ZnO, V_Zn defect, charge -1, spin 1/2, about Cs symmetry | HSE06 | net spin on all the O atoms: 0.98 electrons | net spin on all the Zn atoms: 0.02 electrons
alpha-quartz SiO2 (space group P3221), P on O's site, charge +1, spin 1, about C1 symmetry | DD-PBE0 on HSE06 geometries (remark: the ground state is unsure) | net spin on all the O atoms: 0.31 electrons | net spin on all the P atoms: 1.58 electrons | net spin on all the Si atoms: 0.10 electrons
rutile TiO2 (space group P42/mnm), V_Ti defect, charge -1, spin 1/2, about C1 symmetry | r²SCAN on HSE06 geometries (remark: this charge is never the stable one; the state is in doubt) | net spin on all the O atoms: 1.01 electrons | net spin on all the Ti atoms: -0.01 electrons
tetragonal SrTiO3 (space group I4/mcm), vacancy of O next to a vacancy of Sr, charge +1, spin 1/2, on the O site with 4 Sr and 2 Ti at a mean 2.49 Å, about C1 symmetry | HSE06 (remark: this charge is never the stable one; some of the distortion may be the host's own) | net spin on all the O atoms: 1.07 electrons | net spin on all the Sr atoms: -0.01 electrons | net spin on all the Ti atoms: -0.06 electrons
monoclinic ZrO2 (space group P21/c), Zr_i defect, charge +1, spin 1/2, about C1 symmetry | HSE06 | net spin on all the O atoms: 0.25 electrons | net spin on all the Zr atoms: 0.75 electrons
Si, Zn_Si-O_i pair, charge -1, spin 1/2, about Cs symmetry | DD-PBE0 on HSE06 geometries | net spin on all the O atoms: 0.04 electrons | net spin on all the Si atoms: 0.82 electrons | net spin on all the Zn atoms: 0.13 electrons
rutile SnO2, Ti_Sn defect, charge +1, spin 1/2, about C2v symmetry | DD-PBE0 on HSE06 geometries | net spin on all the O atoms: 1.04 electrons | net spin on all the Sn atoms: -0.02 electrons | net spin on all the Ti atoms: -0.02 electrons
bixbyite Y2O3, V_O-V_O pair, charge -1, spin 1/2, about C2 symmetry | DD-PBE0 on HSE06 geometries | net spin on all the O atoms: 0.30 electrons | net spin on all the Y atoms: 0.70 electrons